DFT results

Compound & Space group & System & Theory & Remark & Result \\
\hline
4H-SiC & P63mc & C on Si's site next to F on C's site, 4H polytype, charge -1, Cs symmetry & RPBE at r2SCAN's lattice & - & average C–C bond length over 3 bonds to the defect C 1.598 Å; bond length r(F–Si) in the defect centre 1.638 Å \\
Cl-passivated Si$_{0.75}$Ge$_{0.25}$(001)-(2×1) strained to the Si lattice constant (−1.0%) & - & reaction H2(g) + Cl* → H* + HCl(g) (exchange with a surface group; the two bonds swap partners) at a surface Si atom, 2.36 nm² surface cell & transition-state theory on rev-vdW-DF2//r2SCAN+rVV10 & not checked against measurements; one random arrangement of the alloy & log10 of the reaction rate per free site in s⁻¹ from the gas at 1 Torr and 400 °C -10.2; log10 of the reaction rate per free site in s⁻¹ from the gas at 1 Torr and 600 °C -6.9; log10 of the reaction rate per free site in s⁻¹ from the gas at 1 Torr and 800 °C -4.8; log10 of the reaction rate per free site in s⁻¹ from the gas at 1 Torr and 1000 °C -3.3 \\
bare Ru(0001) & - & reaction [CHO2]* + HfCp(NMe2)3 → NMe2* + [CHO2]Hf(C5H5)(NMe2)2* (HfCp(NMe2)3 = (cyclopentadienyl)tris(dimethylamido)hafnium) at a full inhibitor layer of HCOOH (bound by HCOOH → CHO2* + ½ H2; 7.6 per nm²), less one molecule per cell,, 1.57 nm² cell, gas at 10 Pa & transition-state theory on optB88-vdW//r2SCAN+rVV10 & not checked against measurements; with estimated vibrations & log10(net TOF / s⁻¹) at 150 °C, without competing reactions -21.8; log10(net TOF / s⁻¹) at 250 °C, without competing reactions -19.0; log10(net TOF / s⁻¹) at 350 °C, without competing reactions -17.0 \\
a-InGaZnO$_4$ (cooling rate 270 K/ps) & - & O atom (bonded to 3 Ga at 1.78 to 1.96 Å), defect-free, melt-quenched sample 7 & r2SCAN with semicore states & such values missed their lab check; a learned potential made the glass & ¹⁷O quadrupolar coupling constant C_Q 4.76 MHz \\
SiClI2 adsorbed on Si-terminated ZrSi2(021) (axes c < a < b) & - & - & r2SCAN+rVV10//rev-vdW-DF2 & the same calculation in rev-vdW-DF2 missed its lab check & ΔE$_f$ [HCl(g)/SiH$_4$(g)/HI(g)/H$_2$(g) reference] -3.63 eV \\
the reaction HCO* → CH* + O* on N/Ti-terminated TiN(100) & - & - & r2SCAN+rVV10//rev-vdW-DF2 & the same calculation in rev-vdW-DF2 missed its lab check & intrinsic activation energy of the surface step, from the adsorbed reactant 0.72 eV \\
the gas-phase dissociative electron attachment e⁻ + AsH2(SMe) → AsH2⁻ + SMe & - & - & PBE0-D3(BJ)//ωB97X-D3(BJ) & not checked against measurements & thermodynamic threshold (T = 0 K) 1.28 eV \\
(101) surface of α-cristobalite SiO$_2$ with 4.9 Q³ silanols per nm² & - & reaction O-H* + SiH3(NSi2H6) → O-SiH2(NSi2H6)* + H2 (first ligand exchange), 1.63 nm² supercell & RPBE//r2SCAN+rVV10 & not checked against measurements; includes a rearrangement after desorption & energy required to desorb the gaseous product -0.19 eV \\
gas-phase reaction Zn(N(CH3)2)(C2H5) → ZnH(N(CH3)2) + C2H4 & - & - & PBE0-D3(BJ) & not checked against measurements & Δ$_r$H(298 K) 114.9 kJ mol⁻¹; molar reaction entropy at 298 K, 1 bar 130 J/(mol K) \\
Ir(CO)2 adsorbed on Si-terminated IrSi(011) (axes b < a < c) & - & - & rev-vdW-DF2 & - & shortest Ir-Si distance (adsorbate Ir, surface Si) 2.33 Å; nearest-neighbor distance from adsorbate Ir to surface Ir 2.79 Å; d$_{max}$(Ir-C) within the adsorbate 1.89 Å; carbon–oxygen bond length in the adsorbate 1.16 Å \\
bare (110) face of RuAl & - & N atom (in C6H18N3Si; bonded to 2 C and Si; N-C 1.42 to 1.46 Å, N-Si 1.81 Å) of reacted SiH(NMe2)3 (split into C6H18N3Si (on Ru) and H (on Ru)), adsorbate coverage of 1.00 per nm² & RPBE ΔSCF on r2SCAN+rVV10 geometries & not checked against measurements; other products may be lower & work-function-corrected N 1s BE shift (adsorbate-free surface Φ added) relative to N coordinated to 2 C and one Si in tris(dimethylamino)silane (TDMAS) vapor -0.95 eV \\
c-elemental silicon & - & interstitial lithium atom (Li$_{i}$), charge +1, atom: Si with 4 Si at 2.34 to 2.40 Å and 1 Li at 2.44 Å, 2.4 Å from the defect & PBEsol ΔSCF on r2SCAN geometries & such values missed their lab check; one k-point can split like atoms by about 0.3 eV; the frozen core may make Si's shifts 10 to 20% too large & Si 2p core-level binding energy shift from the defect-free crystal 0.46 eV \\
Mo(110) (clean surface) & - & N atom (in C4H12N2Sn; bonded to 2 C and Sn, and to Mo of the surface) of reacted Sn(NMe2)4 (split into C4H12N2Sn (on Mo) and 2 × C2H6N (on Mo)), adsorbate coverage of 0.89 per nm² & RPBE ΔSCF on r2SCAN+rVV10 geometries & its lab check passed, but had no case like this; other products may be lower & N 1s BE (vs. E$_F$, one-point calibration to experiment) 398.45 eV \\
the gas-phase reaction ScCp2Br → ScCp2 + Br & - & - & a collision-limit estimate on ωB97M(2)//PBE0-D3(BJ) & not checked against measurements & log10 of the upper limit to the high-pressure-limit rate constant (s⁻¹) at 200 °C -31.0; log10 of the upper limit to the high-pressure-limit rate constant (s⁻¹) at 300 °C -22.6; log10 of the upper limit to the high-pressure-limit rate constant (s⁻¹) at 400 °C -16.8 \\
reaction MoH(Cp)* → MoH* + (Cp)* on Mo/N-terminated β-Mo2N(001) & - & - & r2SCAN+rVV10//rev-vdW-DF2 & the same calculation in rev-vdW-DF2 missed its lab check; only an estimate, as no saddle converged & intrinsic activation energy of the surface step, from the adsorbed reactant 1.56 eV \\
HfO$_2$/GaN(0001) & - & O atom (bonded to 1 Ga at 1.91 Å and 2 Hf at 2.08 to 2.19 Å; 1.0 Å into the amorphous HfO2 from the interface at the Ga face (0001) of GaN) in a stack & hybrid DFT (HSE06) & one small model of the interface & oxygen partial atomic charge (IAO scheme, ground state) -0.79 e \\
reaction 3 MoH2Cp2(g) + 2 Si2Cl6(g) → Mo3Si(s) + 3 SiCl4(g) + 6 CpH(g) & - & - & RPBE//rev-vdW-DF2 & this method missed its lab check, putting depositions too far uphill & ΔE$_{elec}$ of reaction -1.83 eV; reaction free energy at 200 °C with each gas at 1 bar -4.73 eV; reaction free energy at 300 °C with each gas at 1 bar -5.37 eV; reaction free energy at 400 °C with each gas at 1 bar -5.98 eV \\
ZB gallium(III) arsenide & - & vacancy–nitrogen defect pair (V$_{As}$–N$_{As}$), most favourable atomic arrangement for each defect charge & DFT (r2SCAN) & - & defect relaxation volume in charge state +1 at E$_F$ = E$_{VBM}$ -35.3 Å³; relaxation volume ΔV$_{rel}$ of the +1 charge state, Fermi energy at the conduction band edge -17.6 Å³; biaxial strain coefficient of the defect formation energy ((001) plane, tensile positive), lowest value over all orientations, charge state +1, Fermi energy at the valence-band edge 110 meV/%; maximum dE_f/dε over defect orientations for biaxial tensile strain in the (001) plane, q = +1, E$_F$ at the VBM 255 meV/%; lowest slope of formation energy vs. tensile strain among defect orientations, uniaxial stress along [110], charge +1, Fermi level at the valence band maximum 26 meV/%; upper limit over orientations of the formation energy vs. tensile strain slope, uniaxial stress along [110], charge +1, Fermi energy at the valence band edge 182 meV/% \\
non-crystalline HfO$_2$ with 6.7 surface OH groups per square nanometer & - & reaction O-H* + Hf(MeCp)2Me(OMe) → O-Hf(MeCp)2(OMe)* + CH4 (Hf(MeCp)2Me(OMe) = methoxo(methyl)bis(methylcyclopentadienyl)hafnium) at a full inhibitor layer of (dimethylamino)trimethylsilane (bound by SiMe3(NMe2) + H* → SiC3H9* + C2H7N; 2.5 per nm²), surface cell area 1.19 nm², p = 10 Pa & transition-state theory on optB88-vdW//r2SCAN+rVV10 & not checked against measurements; a spectator ligand has slipped on or left its metal; a surface atom is drawn up, over an unknown barrier; one patch of a glass that a learned potential made; with estimated vibrations & log10(net TOF / s⁻¹) at 150 °C, without competing reactions -21.7; log10(net TOF / s⁻¹) at 250 °C, without competing reactions -18.5; log10(net TOF / s⁻¹) at 350 °C, without competing reactions -16.3 \\
a free-standing (111) film of 5 cation layers cut from polar orthorhombic (Pca21) Hf0.5Zr0.5O2 & - & polar axis c, Hf and Zr in alternate planes, with 4 H2O taken up on each face per 45 Å² cell & r2SCAN+rVV10 & not checked against measurements & avg. OH–cation bond length (CN 2, positive polar face) 2.20 Å; Bader charge averaged over OH species bonded to 2 cations at the surface with positive bound charge -0.71 e; avg. OH–cation bond length (CN 3, positive polar face) 2.29 Å; Bader charge averaged over OH species bonded to 3 cations at the surface with positive bound charge -0.70 e; mean bond distance to the cation for 1-coordinate H$_2$O on the positively polarised face 2.42 Å; average Bader charge of H$_2$O coordinated to 1 cation on the positively polarized surface -0.01 e \\
shorted parallel-plate capacitor made of (0001)-oriented WZ AlN and (111)-oriented, titanium-terminated TiN electrodes & - & 16 cation planes thick, rock-salt TiN strained to fit the film, abrupt single-domain model, at the interface that the polarization points away from & r2SCAN+rVV10 & not checked against measurements & vertical distance between the outermost film cations and the electrode's surface plane 2.62 Å; buckling of the first electrode layer 0.00 Å; σ$_{Bader}$ (electrode half next to the interface) 5.32 e/nm²; average atoms-in-molecules (AIM) charge q(N) of the film's outermost nitrogen -2.28 e; maximum height of the film's N atoms above its outermost cation plane 0.58 Å \\
amorphous In-Ga-Zn-O (In:Ga:Zn = 2:1:1) & - & Ga atom (bonded to 4 O; 3.85 Å from the defect) at an O vacancy holding one H (charge -1; as H on metal; the missing O was bonded to 1 In, 1 Ga and 1 Zn; nearest metals In at 2.2 Å, In at 2.6 Å, Ga at 3.3 Å, Zn at 3.6 Å and Ga at 3.8 Å) & LAK on r2SCAN geometries & such values missed their lab check; a learned potential made the glass; it may ionize in a larger cell; metals trap two of the electrons, and in HSE06 such forms are almost never as stable as charge +1; includes a lasting rearrangement of the glass & quadrupole interaction constant C_Q of the ⁷¹Ga nucleus 10.2 MHz \\
bare InN(10-10) & - & reaction Sc (adatom) + In (top layer) → Sc (top layer) + In (adatom) (an adatom's exchange into the top layer), 1.61 nm² surface cell & rev-vdW-DF2//r2SCAN+rVV10 & not checked against measurements & ΔE$_{rxn}$ -1.67 eV \\
amorphous In-Ga-Zn-O (In:Ga:Zn = 1:1:4) & - & Zn atom (bonded to 4 O; 3.63 Å from the defect) at an O vacancy holding one H (charge -1; as H on metal; the missing O was bonded to 4 Zn; nearest metals Zn at 1.1 Å, Zn at 1.6 Å, Zn at 2.2 Å, Zn at 3.2 Å and Zn at 3.3 Å) & HSE06 on r2SCAN geometries & such values missed their lab check; a learned potential made the glass; metals trap two of the electrons, and in HSE06 such forms are almost never as stable as charge +1; includes a lasting rearrangement of the glass & C_Q(⁶⁷Zn) -21.7 MHz \\
gas-phase reaction AlH2(CH2CHCH2) → AlH2 + CH2CHCH2 & - & - & optB88-vdW//PBE0-D3(BJ) & not checked against measurements & Δ$_r$H(298 K) 271.7 kJ mol⁻¹ \\
amorphous In-Zn-O with In:Zn = 1:1 & - & O atom (neighbours Zn at 1.92 Å (which has 4 O), In at 2.18 Å (6 O), In at 2.23 Å (5 O), In at 2.38 Å (3 O); 3.76 Å from the defect) at an O vacancy (charge 0; the missing O was bonded to 2 In and 1 Zn; nearest metals In at 1.7 Å, Zn at 2.0 Å, In at 2.2 Å, In at 3.1 Å and Zn at 3.8 Å) & HSE06 ΔSCF on r2SCAN geometries & not checked against measurements; a learned potential made the glass & O 1s XPS binding energy shift vs. the mean over O atoms in the defect-free film 0.03 eV \\
bixbyite indium sesquioxide & - & nitrogen–nitrogen defect pair (N$_{O}$–N$_{O}$), charge +3, spin 1/2, about C1 symmetry, nucleus: O with 4 In at 2.12 to 2.23 Å, 2.82 Å from the atom with the most spin & PBEsol on HSE06 geometries & - & a$_{iso}$(¹⁷O) -0.19 MHz; A$_{dip}$(¹⁷O) (A∥ = A$_{iso}$ + 2A_dip) -4.58 MHz; ¹⁷O quadrupolar coupling constant C$_Q$ -1.70 MHz; site spin magnetisation (Voronoi-cell integration) 0.028 electrons \\
amorphous In-Ga-Zn-O (In:Ga:Zn = 2:1:2) & - & In atom (with a share of the trapped electrons; neighbours O at 2.14, 2.28 and 2.50 Å; nearest metal Zn at 2.94 Å; 2.51 Å from the defect) at an O vacancy holding one H (charge -1; as H on metal; the missing O was bonded to 1 In, 1 Ga and 1 Zn; nearest metals Ga at 1.8 Å, Zn at 2.0 Å, In at 2.5 Å, Zn at 3.0 Å and Zn at 3.3 Å) & HSE06 ΔSCF on r2SCAN geometries & not checked against measurements; a learned potential made the glass; it may ionize in a larger cell; metals trap two of the electrons, and in HSE06 such forms are almost never as stable as charge +1; includes a lasting rearrangement of the glass; without the cell's charged background, about 0.2 eV higher per unit of positive charge & In 3d XPS binding energy shift vs. the mean over In atoms in the defect-free film -0.77 eV \\
amorphous In-Ga-Zn oxide (In:Ga:Zn = 4:1:1) & - & O atom (bonded to 3 In and 1 Ga at 2.07 to 2.20 Å), defect-free, quenched sample 2 & DFT (r2SCAN) & such values missed their lab check; a learned potential made the glass & ¹⁷O quadrupolar coupling constant C_Q 2.15 MHz; asymmetry parameter η of the electric field gradient tensor 0.48 \\
cobalt disilicide (CoSi$_2$) & Fm-3m, No. 225 & fluorite-type structure, in uniaxial strain normal to (111), lateral lattice held & RPBE & past the first instability in r2SCAN & true stress in tension at 27% strain 31.2 GPa; true stress in tension at 28.5% strain 31.4 GPa; true stress in tension at 29.2% strain 31.2 GPa; true stress in tension at 30% strain 23.1 GPa \\
Ir(s) & Fm-3m & etch reaction Ir(s) + Hacac(g) → Ir(acac)(g) + 0.5 H2(g) & RPBE//r2SCAN+rVV10 & only r2SCAN+rVV10 has a lab check's verdict & overall reaction energy per atom removed 4.94 eV \\
Rh(CH$_3$)F$_5$ adsorbed on the Al/Rh termination of RhAl(110) & - & - & optB88-vdW//rev-vdW-DF2 & the same calculation in rev-vdW-DF2 missed its lab check; some starts fell apart, so it may be short-lived & formation energy referenced to solid Rh and gas-phase CH$_4$, HF and H$_2$ 0.55 eV \\